Calculated properties

- interstitial O in a non-crystalline In-Ga-Zn mixed oxide (In:Ga:Zn = 5:1:3 by moles of metal), at a site where it rests at charge 0 as a peroxide ion, with O bonded to In at 2.17 Å, In at 2.21 Å, and O bonded to Zn at 2.00 Å, Zn at 2.07 Å, Zn at 2.19 Å, Fermi level at the conduction band minimum, against ½O2: r2SCAN meta-GGA (remark: a learned potential made the glass; not checked against measurements, and a related check on crystals missed; one site in one model) E_form, charge state 0 0.57 eV, E_form, charge state -2 -1.00 eV
- CH3O adsorbed on the Si-terminated Mo3Si(110) surface: RPBE//rev-vdW-DF2 (remark: the same calculation in rev-vdW-DF2 missed its lab check) formation energy (gas-phase references: CH4, H2O, H2) 0.79 eV
- Si-terminated IrSi(011) slab (axes b < a < c) carrying adsorbed SiF2I: RPBE//rev-vdW-DF2 (remark: the same calculation in rev-vdW-DF2 missed its lab check; some starts fell apart, so it may be short-lived) formation energy with HF(g), SiH4(g), HI(g) and H2(g) as reference species -3.68 eV
- oxygen vacancy (V_O) in the vicinity of the SiO2/Si(001) interface, 0.2 Å into the Si from interface 2, at a site bonded to 2 Si, Fermi level at the VBM of Si, against O2 molecules: HISS (remark: one site in one model; not checked against measurements) E_form(q = +2) 6.17 eV, E_form(q = +1) 6.11 eV, E_form(q = 0) 5.22 eV
- CH3C(CH2)(CH3)NH2* on Mo(110): RPBE//rev-vdW-DF2 (remark: the same calculation in rev-vdW-DF2 missed its lab check) formation energy (gas-phase references: CH4, NH3, H2) 3.30 eV
- Al(N(CH3)2)Cp adsorbed on Al-terminated θ-CuAl2(001): rev-vdW-DF2 (remark: this method missed its lab check) formation energy ΔEf with respect to solid aluminum and gaseous CH4, NH3 and H2 5.76 eV
- an N vacancy near the interface of Si4O5N2 on Si(001), 0.4 Å into the amorphous Si4O5N2 from interface 1, at a site bonded to 3 Si, Fermi level at the VBM of Si, against N2 molecules: HSE06 hybrid DFT (remark: one site in one model; not checked against measurements) E_form(q = 0) 3.90 eV, E_form(q = -1) 5.18 eV
- interstitial N2 in amorphous In-Zn-O (In:Zn = 1:2), at a site next to a void, relaxing in charge state 0 to molecular N2 with one N not bonded to any metal and the other bonded to Zn at 2.39 Å, Fermi level at the CBM, relative to N2 gas: HSE06 hybrid DFT (remark: a learned potential made the glass; not checked against measurements; without dispersion; one site in one model; includes a lasting rearrangement of the glass) E_form, charge state 0 1.74 eV
- CHCCHC adsorbed on Ru(10-11): RPBE//rev-vdW-DF2 (remark: the same calculation in rev-vdW-DF2 missed its lab check) formation energy ΔEf with respect to gaseous CH4 and H2 4.72 eV
- P2 adsorbate on the Al/Ni-terminated NiAl(110) facet: r2SCAN+rVV10//rev-vdW-DF2 (remark: the same calculation in rev-vdW-DF2 missed its lab check; some starts fell apart, so it may be short-lived) formation energy ΔEf with respect to gaseous PH3 and H2 -1.71 eV
- Al(N(CH3)2)Cl adsorbed on Al-terminated γ-TiAl(110): optB88-vdW//rev-vdW-DF2 (remark: the same calculation in rev-vdW-DF2 missed its lab check) formation energy E_f with respect to solid aluminum and gaseous CH4, NH3, HCl and H2 -1.66 eV
- an O vacancy near the interface of amorphous Al2O3 on β-Ga2O3(-201), 2.6 Å into the amorphous Al2O3 from interface 2, at a site bonded to 3 Al, Fermi level at the VBM of β-Ga2O3, against O2 molecules: HSE06 hybrid DFT (remark: one site in one model; includes a wider rearrangement of the stack; not converged with the cell's size; a lower structure may be missing; not checked against measurements) E_form(q = +2) -1.46 eV